DFT results

r2SCAN+rVV10 gives the nickel gold sulfide NiAu4S3 [Pm] an atomic volume of 18.1 Å³/atom.